HSE predicts that Li2TlRhO4 [P2/m] has a minimum optical phonon frequency ω_min at the Γ point (imaginary modes negative) of -171.6 cm-1.